DFT results

Within DFT-PBEsol, ZrNi$_4$As$_2$ (P4$_2$/mnm) (-2% isotropic strain within the (001) plane) is found to have a density of states within about 0.4 eV of the Fermi energy of 0.684 states/eV per atom, an elastic strain energy of 9.072 meV atom⁻¹ and a mean in-plane stress σ$_∥$ (positive = tensile) of -5.815 GPa.
Within DFT-PBEsol, TaNb$_2$W$_3$ (P2/m) is found to have a density of states within about 0.4 eV of the Fermi energy of 0.675 states/eV per atom and a ΔE relative to the Amm2 configuration of -6.645 meV atom⁻¹.
Ti$_2$Hf$_3$Nb$_2$C$_7$ (Imm2) (at p = 10 GPa) was studied in DFT-PBEsol, where its density of states within about 0.4 eV of the Fermi energy equals 0.239 states/eV per atom.
Ru$_5$CuAl$_6$ (Cmmm) was studied in DFT-PBEsol, where its density of states within about 0.4 eV of the Fermi energy equals 0.496 states/eV per atom.
Within DFT-PBE, Li$_2$WO$_3$ (C2/c) is found to have a density of states within about 0.4 eV of the Fermi energy of 0.216 states/eV per atom.
Within DFT-PBEsol, W$_3$HfS$_8$ (P$\bar{6}$m2) is found to have a density of states within about 0.4 eV of the Fermi energy of 0.100 states/eV per atom.
Nb$_4$SSe$_7$ (Pm) was studied in r2SCAN+rVV10 (remark: doubtful), where its density of states within about 0.4 eV of the Fermi energy equals 0.656 states/eV per atom.
Within DFT-PBE, ZrW$_3$O$_8$ (P1) is found to have a density of states within about 0.4 eV of the Fermi energy of 0.408 states/eV per atom.
Si$_6$C$_5$Ge (Cm) (+1.6% axial strain in the [001] direction) was studied in DFT-PBE, where its density of states within about 0.4 eV of the Fermi energy equals 0.088 states/eV per atom.
K$_2$TlInO$_2$Se$_2$ (Pmm2) (shear strain of +2.4% between the [100] and [001] directions) was studied in DFT-PBEsol, where its density of states within about 0.4 eV of the Fermi energy equals 0.203 states/eV per atom, its elastic strain energy equals -0.064 meV atom⁻¹ and its shear stress τ equals -0.002 GPa.
Within WC, hematite (Fe$_2$O$_3$) (non-spin-polarized) is found to have a density of states within about 0.4 eV of the Fermi energy of 1.275 states/eV per atom.
Within DFT (LDA), pyrite-type IrO$_2$ is found to have a density of states within about 0.4 eV of the Fermi energy of 0.600 states/eV per atom, a Voigt–Reuss–Hill shear modulus of 161.8 GPa, a Young's modulus (Voigt–Reuss–Hill average) of 420.9 GPa, an elastic stiffness c11 of 531.0 GPa, an elastic stiffness c12 of 263.2 GPa and an elastic stiffness c44 of 183.6 GPa.
Within PBE+D3(BJ), AgAuTe (Fddd) is found to have a density of states within about 0.4 eV of the Fermi energy of 0.093 states/eV per atom.
Within revTPSS, VTa5C6 (P-3m1) is found to have a density of states within about 0.4 eV of the Fermi energy of 0.355 states/eV per atom.
NbTaN$_2$ (P$\bar{6}$m2) ((0001) biaxial strain, ε$_∥$ = -1.5%, ε$_⊥$ = 0) was studied in DFT-PBE, where its density of states within about 0.4 eV of the Fermi energy equals 0.176 states/eV per atom, its elastic strain energy equals 13.04 meV atom⁻¹ and its mean in-plane stress σ$_∥$ (positive = tensile) equals -13.29 GPa.
Within DFT-PBEsol, Ta$_3$Hf$_5$Si$_8$ (Pmm2) is found to have a density of states within about 0.4 eV of the Fermi energy of 0.498 states/eV per atom.
ReMo$_3$Se$_8$ (Imm2) was studied in r2SCAN+rVV10, where its density of states within about 0.4 eV of the Fermi energy equals 0.233 states/eV per atom.
Hf$_2$Ni$_3$Si$_4$ (Cmce) ((001) biaxial strain, ε$_∥$ = +3%, ε$_⊥$ = 0) was studied in DFT-r2SCAN, where its density of states within about 0.4 eV of the Fermi energy equals 0.395 states/eV per atom, its elastic strain energy equals 29.81 meV atom⁻¹ and its mean in-plane stress σ$_∥$ (positive = tensile) equals 11.24 GPa.
Within DFT-r2SCAN, Ni$_3$B (Pnma) (at p = 3 GPa) is found to have a density of states within about 0.4 eV of the Fermi energy of 0.823 states/eV per atom.
Within DFT-PBEsol, BaSr$_2$Mn$_3$O$_9$ (P$\bar{3}$m1) (remark: not the ground state; doubtful) is found to have a density of states within about 0.4 eV of the Fermi energy of 0.305 states/eV per atom and a spin polarisation of the electronic states near the Fermi level of 81.03 %.
CaCo$_4$O$_8$ (R$\bar{3}$m) was studied in revPBE (remark: doubtful), where its density of states within about 0.4 eV of the Fermi energy equals 0.565 states/eV per atom and its spin polarisation of the electronic states near the Fermi level equals -64.96 %.
Within rev-vdW-DF2, Cr$_4$OSe$_3$Cl$_4$ (Pmm2) (same cell size and shape as Cr$_4$OS$_3$Cl$_4$) is found to have a density of states within about 0.4 eV of the Fermi energy of 0.240 states/eV per atom, a spin polarisation of the electronic states near the Fermi level of 82.37 % and a largest atomic spin magnetic moment of 3.051 Bohr magnetons.
Within DFT (LDA), Ba$_3$HfNb$_2$O$_9$ (P4/mmm) is found to have a density of states within about 0.4 eV of the Fermi energy of 0.172 states/eV per atom.
CuV$_2$S$_4$ (Fd$\bar{3}$m) ((110) biaxial strain, ε$_∥$ = -3%, ε$_⊥$ = 0) was studied in DFT-PBEsol (remark: doubtful: the average over energy may be far from the value at the Fermi level itself, and can even change the other way), where its density of states within about 0.4 eV of the Fermi energy equals 0.686 states/eV per atom.